DFT-HSE06 run on diamond cubic silicon, Na_i–In_Si, most stable configuration of each charge state finished: lowest eigenvalue of the elastic dipole tensor in charge state 0 (positive for lattice expansion) = 14.3 eV, intermediate eigenvalue of the elastic dipole tensor in charge state 0 (positive for lattice expansion) = 14.3 eV, largest principal value of the elastic dipole tensor in charge state 0 (positive for lattice expansion) = 16.7 eV
DD-r2SCAN run on HfZrO4 [Pc], vacancy of Hf next to a vacancy of O, an ordered alloy, in its lowest form at each charge (remark: the supercell may bias an open shell's anisotropy; not checked against measurements) finished: P_min (q = -3, EF at VBM), lowest principal value of the elastic dipole tensor Pij (P > 0 for expansion) = 2.3 eV, middle of the three eigenvalues of the elastic dipole P, charge state q = -3, Fermi level pinned at the VBM, P > 0 for expansion = 13.6 eV, largest principal elastic dipole component, q = -3, Fermi level referenced to and set at the VBM (positive sign for lattice dilation) = 15.5 eV
DFT-HSE06 run on wurtzite GaN [P63mc], interstitial Au, in its lowest form at each charge (remark: not checked against measurements) finished: P_min (q = +1, EF at VBM), lowest principal value of the elastic dipole tensor Pij (P > 0 for expansion) = 23.1 eV, middle of the three eigenvalues of the elastic dipole P, charge state q = +1, Fermi level pinned at the VBM, P > 0 for expansion = 26.7 eV, largest principal elastic dipole component, q = +1, Fermi level referenced to and set at the VBM (positive sign for lattice dilation) = 36.6 eV
DFT-HSE06 run on ferroelectric orthorhombic hafnia, V_O–C_O, in the energetically most favorable arrangement on its migration route (remark: a rival form or path lies close; not checked against measurements) finished: lowest eigenvalue of the elastic dipole tensor in charge state 0 (positive for lattice expansion) = -5.4 eV, intermediate eigenvalue of the elastic dipole tensor in charge state 0 (positive for lattice expansion) = 8.7 eV, largest principal value of the elastic dipole tensor in charge state 0 (positive for lattice expansion) = 14.3 eV
DD-r2SCAN run on alpha-quartz silicon dioxide [P3_221, no. 154], H_i–C_O, most stable configuration of each charge state (remark: not checked against measurements) finished: P_min (q = -1, EF at VBM), lowest principal value of the elastic dipole tensor Pij (P > 0 for expansion) = -0.4 eV, middle of the three eigenvalues of the elastic dipole P, charge state q = -1, Fermi level pinned at the VBM, P > 0 for expansion = 1.5 eV, largest principal elastic dipole component, q = -1, Fermi level referenced to and set at the VBM (positive sign for lattice dilation) = 8.0 eV
DD-r2SCAN run on IGZO (InGaZnO4) [P2/m, no. 10], O_i–Si_Ga, ordered cation distribution, stable (not metastable) configuration for each charge state (remark: not checked against measurements) finished: P_min (q = +1, EF at VBM), lowest principal value of the elastic dipole tensor Pij (P > 0 for expansion) = -1.6 eV, middle of the three eigenvalues of the elastic dipole P, charge state q = +1, Fermi level pinned at the VBM, P > 0 for expansion = 2.8 eV, largest principal elastic dipole component, q = +1, Fermi level referenced to and set at the VBM (positive sign for lattice dilation) = 14.0 eV
DFT-r2SCAN run on wurtzite AlN [P63mc], Be on Al's site next to a vacancy of Al, in the lowest form on its migration path (remark: the pair may not be bound; a rival form or path lies close; not checked against measurements) finished: P_min (q = -4, EF at VBM), lowest principal value of the elastic dipole tensor Pij (P > 0 for expansion) = -23.0 eV, middle of the three eigenvalues of the elastic dipole P, charge state q = -4, Fermi level pinned at the VBM, P > 0 for expansion = 22.1 eV, largest principal elastic dipole component, q = -4, Fermi level referenced to and set at the VBM (positive sign for lattice dilation) = 23.0 eV
DFT-HSE06 run on α-Al2O3 [R-3c], W on Al's site, in its lowest form at each charge (remark: the supercell may bias an open shell's anisotropy; not checked against measurements) finished: P_min (q = +2, EF at VBM), lowest principal value of the elastic dipole tensor Pij (P > 0 for expansion) = 7.4 eV, middle of the three eigenvalues of the elastic dipole P, charge state q = +2, Fermi level pinned at the VBM, P > 0 for expansion = 11.2 eV, largest principal elastic dipole component, q = +2, Fermi level referenced to and set at the VBM (positive sign for lattice dilation) = 25.5 eV